We ran PET-OMat-S (machine-learned potential) on Al incorporated on the Zn sublattice in rhombohedral IGZO (InGaZnO4) (No. 160) (on 1 of 4 sublattice sites) and found that its substitution energy is -2.83 eV.
When neutral H at an interstitial site in trigonal Sn2Si4C5Ge (No. 156) (periodic cell with 36 atoms) is calculated with r²SCAN, the largest shift of a host atom is 0.193 Å.
We ran PBE on the (100) surface of NiPb3P4 (I-42m) (14.8 Å film) and found that its density of states within about 0.2 eV of the Fermi level is 0.347 states/eV per atom.
When the (100) facet of tetragonal CaAg2P2 (No. 139) (8.4 Å thick) is calculated with PBE, the surface energy is 0.71 J/m².
We ran PBE on Ti4Ru2C3N3 (Pm) (remark: doubtful) and found that its density of states within about 0.4 eV of the Fermi level is 0.372 states/eV per atom.
We ran PBEsol on the (100) surface of NaAlGe (P4/nmm) (6.3 Å film) (remark: doubtful: it includes the strain energy of another functional's geometry) and found that its surface energy is 0.69 J/m².
We ran PBEsol on a neutral P antisite on the Al site in orthorhombic AlInPSb (No. 25) (pure-element reservoirs, 32-atom supercell) and found that its formation energy is 1.83 eV.
When CuAlHfTiO6 (R3) is calculated with MACE-MPA-0 (machine-learned potential), the shear modulus (Hill average) is 65.23 GPa, the Young's modulus (Hill average) is 173.8 GPa, the elastic constant C11 is 305.9 GPa, the elastic constant C12 is 164.1 GPa, the elastic constant C13 is 98.84 GPa and the elastic constant C33 is 243.6 GPa.